boron interstitial (B_i) in the vicinity of the Si(001)–SiO2 interface (structural model 2), 0.6 Å into the Si from interface 1, bonded to 2 O + 1 Si at charge +1, bonded to 2 O + 1 Si at charge -1
functional: HSE06
remark: one site in one model; one charge is only metastable; includes a wider rearrangement of the stack; not converged with the cell's size; this method missed its lab check
trap energy ET − EV for the 0/-1 transition, referenced to the Si valence band: 1.14 eV
(0/-1) charge transition level below the CBM of Si: -0.02 eV
(0/-1) charge transition level above the a-SiO2 VBM: 4.91 eV
Ec − E(0/-1), amorphous SiO2: 2.57 eV